{"compound": "α-cristobalite SiO₂(101) with 4.9 single Si-OH groups per nm²", "system": "reaction O-H* + SiMe3Cl → O-SiMe3* + HCl (first ligand exchange), A = 1.63 nm² per surface cell", "method": "r²SCAN+rVV10", "length of the newly formed Si-O bond in the product [Å]": 1.67}